formula & case & method & remark & ²H quadrupole coupling constant C_Q [MHz] & electric field gradient asymmetry parameter \\
\hline
amorphous Ga-Zn oxide (Ga:Zn = 2:1) & H atom (neighbours Ga at 1.52 Å (which has 3 O); nearest O at 2.58 and 2.83 Å; H at 2.05 Å) at an O vacancy holding two H (charge 0; as two H on metals; the missing O was bonded to 3 Ga; nearest metals Ga at 1.8 Å, Ga at 2.1 Å, Ga at 2.2 Å, Zn at 3.4 Å and Ga at 3.5 Å) & LAK on r2SCAN geometries & such values missed their lab check, which had only other elements; a learned potential made the glass & 0.089 & 0.03 \\
amorphous ternary oxide containing indium and gallium in a mole ratio of 2 to 1 & H atom (of a hydroxyl; nearest O at 0.979 and 2.02 Å; its O has In at 2.18 Å (which has 6 O), Ga at 2.24 Å (6 O), In at 2.25 Å (6 O)) at interstitial H (charge +1; as a hydroxyl; nearest metals Ga at 2.6 Å, In at 2.7 Å, In at 2.8 Å, In at 2.8 Å and Ga at 3.1 Å) & LAK on r2SCAN geometries & such values missed their lab check, which had only other elements; a learned potential made the glass & 0.252 & 0.03 \\
amorphous InGaZnO$_4$ (a-InGaZnO$_4$) & H atom (neighbours Zn at 1.58 Å (which has 3 O), Ga at 1.96 Å (3 O); nearest O at 2.41 and 2.70 Å) at an O vacancy holding one H (charge -1; as H on metal; the missing O was bonded to 2 Ga and 1 Zn; nearest metals Ga at 1.5 Å, Ga at 1.5 Å, Zn at 2.0 Å, Zn at 3.8 Å and In at 3.8 Å) & r²SCAN & such values missed their lab check, which had only other elements; a learned potential made the glass; metals trap two of the electrons, and in HSE06 such forms are almost never as stable as charge +1 & 0.058 & 0.34 \\
amorphous In-Ga-Zn oxide (In:Ga:Zn = 3:1:2) & H atom (of a hydroxyl; nearest O at 0.980 and 2.15 Å; its O has Zn at 2.11 Å (which has 4 O), In at 2.17 Å (5 O), In at 2.34 Å (6 O)) at interstitial H (charge +1; as a hydroxyl; nearest metals Zn at 2.4 Å, In at 2.5 Å, Zn at 2.7 Å, In at 2.8 Å and Ga at 2.8 Å) & HSE06 on r2SCAN geometries & such values missed their lab check, which had only other elements; a learned potential made the glass & 0.255 & 0.05 \\